Calculated properties

compound; symmetry; expt.; functional; result
Rb3YF6; Fm-3m; -; r²SCAN; "calculated density 3.49 g/cc; ΔE vs. competing phases 66 meV/atom; cohesive energy per atom 4.67 eV per atom"
RbLi6IrO6 (rubidium lithium iridium oxide); R-3m; -; r²SCAN; "calculated density 4.95 g/cc; ΔE vs. competing phases 4 meV/atom; cohesive energy per atom 4.20 eV per atom"
Li2CoCl4 (lithium cobalt chloride); Fd-3m; -; r2SCAN+U; "calculated density 2.58 g/cc; ΔE vs. competing phases 18 meV/atom"
TaBS; Cmcm; -; r2SCAN+rVV10; "calculated density 9.10 g/cc; ΔE vs. competing phases 404 meV/atom; cohesive energy per atom 6.54 eV per atom; DOS at the Fermi level 0.38 per eV per atom"
Tb3AuO6; P-1; -; r²SCAN; "calculated density 9.32 g/cc; ΔE vs. competing phases -15 meV/atom"
Fe2NiPt intermetallic; P4/mmm; -; r²SCAN; "calculated density 12.04 g/cc; cohesive energy per atom 5.16 eV per atom; DOS at the Fermi level 0.627 per eV per atom"
K2PtP2; Cmcm; -; GGA-PBE; "calculated density 4.36 g/cc; ΔE vs. competing phases 210 meV/atom; cohesive energy per atom 3.19 eV per atom; DOS at the Fermi level 0.68 per eV per atom"
NaInSn3; P2/m; -; r²SCAN; "calculated density 5.16 g/cc; ΔE vs. competing phases 49 meV/atom; cohesive energy per atom 2.77 eV per atom; DOS at the Fermi level 0.06 per eV per atom"
Lu2HfRe5Al intermetallic; R-3m; -; r²SCAN; "calculated density 15.58 g/cc; cohesive energy per atom 6.67 eV per atom; DOS at the Fermi level 0.57 per eV per atom"
SrMoO4; I41/amd; SrMoO4 (I41/a): density 4.662 g/cm³ (298 K); r²SCAN; "calculated density 4.09 g/cc; ΔE vs. competing phases 39 meV/atom; cohesive energy per atom 5.86 eV per atom"
Na2PtTe2 (sodium platinum telluride); Cmc2_1; -; r²SCAN; "calculated density 6.00 g/cc; ΔE vs. competing phases 10 meV/atom; cohesive energy per atom 3.30 eV per atom"
Ag2SrO2 (silver strontium oxide); I4_1/amd; -; r2SCAN+rVV10; "calculated density 6.83 g/cc; ΔE vs. competing phases 66 meV/atom; cohesive energy per atom 4.10 eV per atom"